{"compound": "YMg4Se5", "space_group": "I4/mmm, tetragonal", "method": "DFT (r2SCAN)", "formation enthalpy [eV/atom]": -1.52}
{"compound": "InAg7", "space_group": "Fmmm, orthorhombic", "method": "MACE-MPA-0 (machine-learned potential)", "formation enthalpy [eV/atom]": -0.03}
{"compound": "SnIn2STe2", "space_group": "P3m1, trigonal", "method": "DFT (LDA)", "remark": "doubtful: it includes the strain energy of another functional's geometry", "formation enthalpy [eV/atom]": -0.33}
{"compound": "MgCd5S5Se", "space_group": "Cm, monoclinic", "method": "DFT (r2SCAN)", "formation enthalpy [eV/atom]": -0.92}